Calculated properties

According to DFT-r2SCAN, tetragonal Y2Fe2Pd (I4/mmm) has a magnetic moment per atom of 0.93 μ_B/atom.

According to DFT-r2SCAN, orthorhombic Dy3Mn2Si3 (Cmcm) has a volumetric mass density of 7.22 g/cc, an energy above the convex hull of competing phases of -1 meV per atom and a N(EF) of 0.60 per eV per atom.

At the r2SCAN+rVV10 level, Sc4Ge4NO2F27 (Pm) shows a magnetic moment per atom of 0.00 μ_B/atom.

At the DFT-r2SCAN level, tetragonal In2O (I41/acd) shows a volumetric mass density of 5.92 g/cc, an energy above the convex hull of competing phases of 209 meV per atom, an E_coh per atom of 3.37 eV per atom and a N(EF) of 0.19 per eV per atom. Experiment gives In2O (phase not stated) a density of 6.99 g/cm³.